DFT results

r2SCAN run on MoTi5 in P-1, no. 2, V(Ti)× (13-fold site), 36-atom cell, Mo-rich finished: formation energy E_f = 2.62 eV
r2SCAN+SOC run on NiIr2La2 in C2/m, no. 12, H(i)×, 30-atom cell, from the pure elements (remark: doubtful: it includes the strain energy of another functional's geometry) finished: formation energy E_f = -0.24 eV
optB88-vdW run on ordered Hf0.2Zr0.8Se2 in C2/m, no. 12, V(Se)× (site 1 of 5), 30-atom cell, from the pure elements (remark: doubtful: it includes the strain energy of another functional's geometry) finished: formation energy E_f = 3.21 eV
HSE06 run on SnClBr in Pnma, no. 62, Cl(i)×, 24-atom cell, from the pure elements (remark: doubtful: it includes the strain energy of another functional's geometry) finished: formation energy E_f = 0.94 eV
HSE06 run on SnCu2AgSe4 in I-42m, no. 121, V(Se)×, 32-atom cell, from the pure elements (remark: doubtful: it includes the strain energy of another functional's geometry) finished: formation energy E_f = 1.30 eV
PET-OMAD-S (machine-learned potential) run on Sn3AuNa2 in P63/mmc, no. 194, Au(Na)× (6-fold site), 24-atom cell, from the pure elements finished: formation energy E_f = 1.18 eV
LDA run on Y2SnC in R-3m, neutral Sn vacancy, 28-atom cell, from the pure elements (remark: doubtful: it includes the strain energy of another functional's geometry) finished: formation energy E_f = 1.92 eV
PBEsol run on VTa4HfC4 in P2/m, no. 10, Vac(Ta)× (site 1 of 2), 30-atom cell, from the pure elements (remark: doubtful: it relaxed to a cell whose proportions differ from the given one's by over 8%) finished: formation energy E_f = 5.63 eV